Simulation summary

SnCl3 (C2) | r²SCAN+rVV10 | highest Γ-point phonon frequency without LO–TO splitting 301 cm-1 | wavenumber of the most intense Raman band in the 150–450 cm⁻¹ region 278 cm-1 | dS/dΩ of the strongest Raman line within 150–450 cm⁻¹ 3692.5 10⁻⁹ per cm and steradian | total Raman dS/dΩ (non-LO modes, 150–450 cm⁻¹) 8444.8 10⁻⁹ per cm and steradian | contribution of the strongest Raman mode between 150 and 450 cm⁻¹ to the total peak area above 50 cm⁻¹ (without longitudinal optical modes) 28 %
SiBr2 (Pnma) | r²SCAN+D4 | highest Γ-point phonon frequency without LO–TO splitting 547 cm-1 | wavenumber of the most intense Raman band in the 150–450 cm⁻¹ region 197 cm-1 | dS/dΩ of the strongest Raman line within 150–450 cm⁻¹ 356.2 10⁻⁹ per cm and steradian | total Raman dS/dΩ (non-LO modes, 150–450 cm⁻¹) 362.9 10⁻⁹ per cm and steradian | contribution of the strongest Raman mode between 150 and 450 cm⁻¹ to the total peak area above 50 cm⁻¹ (without longitudinal optical modes) 27 %
SbAsI3Br3 (R3) | r²SCAN+rVV10 | highest Γ-point phonon frequency without LO–TO splitting 215 cm-1 | wavenumber of the most intense Raman band in the 150–450 cm⁻¹ region 174 cm-1 | dS/dΩ of the strongest Raman line within 150–450 cm⁻¹ 6255.9 10⁻⁹ per cm and steradian | total Raman dS/dΩ (non-LO modes, 150–450 cm⁻¹) 8663.9 10⁻⁹ per cm and steradian | area of the most intense Raman band in the 150–450 cm⁻¹ range as a percentage of the full-spectrum area 40 %
cesium dibromochloride (CsBr2Cl) (#123) | r²SCAN+rVV10 | highest Γ-point phonon frequency without LO–TO splitting 249 cm-1
tellurium dibromide (TeBr2) (#63) | r²SCAN+D4 | highest Γ-point phonon frequency without LO–TO splitting 194 cm-1